Calculated properties

At the DFT (r2SCAN) level, Nb2 Ta9 (C2/m, monoclinic) shows an elastic constant (C44) of 63.1 GPa, an elastic constant (C55) of 58.7 GPa, an elastic constant (C66) of 56.8 GPa, an elastic constant (C15) of -1.0 GPa, an elastic constant (C25) of -3.5 GPa and an elastic constant (C35) of 5.1 GPa.